Computed values

- cubic Ir3Cr [Pm-3m], Ru incorporated on the Cr sublattice, sublattice concentration 1/8: r2SCAN+rVV10 density of states within about 0.4 eV of the Fermi level 0.687 states/eV per atom, spin polarisation near the Fermi level 30.89 %, largest spin moment on one atom 2.460 μB
- orthorhombic Mn2Y3Ge7 [Cmmm], Si incorporated on the Ge sublattice (site 2 of 4), 7.14% Si doping: r2SCAN density of states within about 0.4 eV of the Fermi level 0.543 states/eV per atom
- BaSnS3 [Pm-3m]: PBEsol density of states within about 0.4 eV of the Fermi level 0.428 states/eV per atom
- tetragonal ZnAu2Pt [P4mm], Mg incorporated on the Zn sublattice, sublattice concentration 1/8: SCAN+rVV10 density of states within about 0.4 eV of the Fermi level 0.307 states/eV per atom
- Ni2Se3S [C2/m]: HSE06+D3(BJ) density of states within about 0.4 eV of the Fermi level 0.335 states/eV per atom
- rhombohedral ZnRh2Ba [R3m]: r2SCAN density of states within about 0.4 eV of the Fermi level 0.808 states/eV per atom
- hexagonal InZnHf4C2 [P-6m2]: AM05 density of states within about 0.4 eV of the Fermi level 0.490 states/eV per atom
- Ta2NbSi3C6 [P3m1]: PBEsol density of states within about 0.4 eV of the Fermi level 0.217 states/eV per atom
- hexagonal SnRhHf [P-62c], neutral vacant Rh site (10-fold site), 36-atom supercell: AM05 density of states within about 0.4 eV of the Fermi level 0.389 states/eV per atom
- tetragonal GaAlIn2Zr4 [P4/mmm]: PBEsol density of states within about 0.4 eV of the Fermi level 0.622 states/eV per atom, energy of mixing from Zr2InAl and Zr2InGa in the P4/mmm structure 3.360 meV/atom
- hexagonal AlNb4C2As [P-6m2], neutral Al antisite on the As site, 32-atom supercell: HISS density of states within about 0.4 eV of the Fermi level 0.267 states/eV per atom
- tetragonal Ni3Pd2Pt2Fe3 [P4mm], Co incorporated on the Ni sublattice (next to 4 Fe, 4 Ni and 4 Pt), 16.7% Co doping: v2-sregTM density of states within about 0.4 eV of the Fermi level 0.884 states/eV per atom, spin polarisation near the Fermi level -53.56 %, net spin moment of the cell 25.64 μB, largest spin moment on one atom 3.012 μB